First-principles data

| Compound | Space group | Theory | Energy of mixing from Ga3AlN4 and In3AlN4 in the Pm structure [meV/atom] |
|---|---|---|---|
| monoclinic In2GaAlN4 | No. 6 | PBE | -1.351 |